First-principles data

With DFT (LDA), we obtain for tetragonal Cs₂InBr₅ [P4/mmm] a volume of 37 Å³ per atom.